{"compound": "amorphous InGaZnO4 (cooled at 3 K/ps)", "system": "Zn atom (bonded to 4 O at 1.88 to 2.23 Å), defect-free, quenched sample 8", "method": "LAK on r²SCAN geometries", "remark": "such values missed their lab check; a learned potential made the glass", "zinc-67 quadrupolar coupling C_Q [MHz]": 31.5}